Relaxed structures from a DFT study of the reaction SiO* → O* + Si* on Si-terminated Mo3Si(110) precovered with 11.8 O per nm²

They can include metastable forms and reference structures, such as a clean host or a free molecule. Learned potentials proposed many of the starting structures, and made any amorphous part.

A slab (Mo48O16Si24), relaxed in rev-vdW-DF2 with the first 32 atoms held:
88
Lattice="11.9807 0 0 -3.9936 11.2955 0 0 0 22.5" pbc="T T F"
Si 5.99 0 6
Si 9.984 1.412 6
Si 1.997 2.824 6
Si 5.99 4.236 6
Si -1.997 5.648 6
Si 1.997 7.06 6
Si 5.99 8.472 6
Si -1.997 9.884 6
Mo 0.499 0.706 6.865
Mo 3.494 0.706 6.865
Mo -0.499 3.53 6.865
Mo 8.486 3.53 6.865
Mo 4.493 6.354 6.865
Mo 7.488 6.354 6.865
Mo 0.499 9.178 6.865
Mo 3.494 9.178 6.865
Mo 7.987 0.706 7.729
Mo 5.99 2.118 7.729
Mo 3.994 3.53 7.729
Mo 1.997 4.942 7.729
Mo 0 6.354 7.729
Mo -1.997 7.766 7.729
Mo 7.987 9.178 7.729
Mo 5.99 10.589 7.729
Mo 1.498 2.118 8.594
Mo 10.483 2.118 8.594
Mo 6.489 4.942 8.594
Mo 9.485 4.942 8.594
Mo 2.496 7.766 8.594
Mo 5.491 7.766 8.594
Mo -1.498 10.589 8.594
Mo 1.498 10.589 8.594
Si 0.057 4.226 9.431
Si 3.952 1.45 9.463
Si 7.951 2.806 9.478
Si 3.997 5.635 9.457
Si 7.959 7.068 9.485
Si 0.036 8.426 9.463
Si 3.971 9.908 9.46
Si -3.95 11.294 9.462
Mo 6.468 0.744 10.35
Mo 9.402 0.663 10.336
Mo 5.484 3.49 10.335
Mo -1.468 6.399 10.312
Mo 6.532 9.252 10.332
Mo 2.542 3.584 10.419
Mo 1.467 6.299 10.353
Mo -2.517 9.122 10.358
Mo 10.007 3.531 11.002
Mo -0.046 10.54 10.995
Mo -0.057 2.042 11.124
Mo 8.054 4.941 11.141
Mo 4.032 7.829 11.071
Mo 5.977 6.311 11.237
Mo 2.021 9.252 11.241
Mo 2.016 0.636 11.351
Mo 4.544 2.015 12.112
Mo 0.319 4.863 12.055
Mo 3.604 5.199 12.136
Mo 8.503 7.622 12.091
Mo 7.488 10.688 12.126
Mo 7.441 2.063 12.186
Mo -0.531 7.58 12.159
Mo 4.528 10.769 12.187
Si 2.09 7.217 12.737
Si 5.829 8.559 12.722
Si 1.945 2.98 12.752
Si 5.953 4.234 12.842
O 11.391 1.324 13.103
O 8.67 5.734 13.068
O -2.673 10.909 13.141
O 2.777 1.651 13.205
Si 9.987 2.199 13.227
O 6.693 7.25 13.199
Si -1.331 9.935 13.213
Si 1.225 10.847 13.167
Si 10.01 4.814 13.293
O 5.812 1.07 13.532
O 8.754 1.107 13.544
O 4.497 3.787 13.518
O -0.735 5.915 13.549
O -1.921 8.413 13.538
O 7.179 3.531 13.624
O 6.029 9.965 13.591
O 1.012 3.857 13.721
O 2.793 6.106 13.742
O -0.053 10.395 14.2
O 9.999 3.49 14.301
